Calculations on Ir substituting for Co (next to 6 Sc and 3 Zn) in ScCoZn (P31m) (1 in 9) with DFT (LDA) yield a density of states within about 0.4 eV of the Fermi energy of 0.748 states/eV per atom. With HSE12s, we obtain for a neutral silicon monovacancy (V_Si) in YAuSi (P-6m2, no. 187) (36-atom cell) a density of states within about 0.4 eV of the Fermi energy of 0.437 states/eV per atom. With DFT-HSE06, we obtain for Y₃Ru₂In (P4/mmm, no. 123) a density of states within about 0.4 eV of the Fermi energy of 0.410 states/eV per atom. Calculations on AgBi₂F₈ (C2/m, no. 12) with BEEF-vdW (remark: doubtful: the average over energy may be far from the value at the Fermi level itself, and can even change the other way) yield a density of states within about 0.4 eV of the Fermi energy of 0.364 states/eV per atom. Calculations on Y₂Pt₆Si (R-3m, no. 166) with DFT-r2SCAN yield a density of states within about 0.4 eV of the Fermi energy of 0.333 states/eV per atom. With DFT-PBEsol, we obtain for a neutral titanium monovacancy (V_Ti) (site 2 of 4) in Ti₈ZnSb₂ (P-1, no. 2) (33-atom cell) (remark: doubtful: it relaxed to a cell whose proportions differ from the given one's by over 8%) a density of states within about 0.4 eV of the Fermi energy of 1.168 states/eV per atom. Calculations on a substitutional tantalum impurity at the rhodium site (Ta_Rh) in CsCl-type RhIn (Pm-3m, no. 221) (1 in 16) with DFT (LDA) yield a density of states within about 0.4 eV of the Fermi energy of 0.545 states/eV per atom. With DFT-HSE06, we obtain for NbV₅Ni₂ (P-4m2, no. 115) a density of states within about 0.4 eV of the Fermi energy of 0.812 states/eV per atom and a ΔH_mix relative to V₃Ni (Pm-3n) and Nb₃Ni (Pm-3n) of 34.57 meV per atom. With AM05, we obtain for L10 VIr (P4/mmm) a density of states within about 0.4 eV of the Fermi energy of 1.084 states/eV per atom. With BEEF-vdW, we obtain for a substitutional platinum impurity at the rhodium site (Pt_Rh) in HfRh₄Zn₂Al (P4/mmm, no. 123) (1 in 16) a density of states within about 0.4 eV of the Fermi energy of 0.230 states/eV per atom. Calculations on a neutral aluminum monovacancy (V_Al) in HfPd₆Al (P4/mmm, no. 123) (32-atom cell) with r²SCAN+SOC yield a density of states within about 0.4 eV of the Fermi energy of 0.605 states/eV per atom. With r²SCAN+SOC, we obtain for a substitutional vanadium impurity at the molybdenum site in MoFeGa (P-62m, no. 189) (1 in 9) (remark: doubtful: the average over energy may be far from the value at the Fermi level itself, and can even change the other way) a density of states within about 0.4 eV of the Fermi energy of 0.511 states/eV per atom.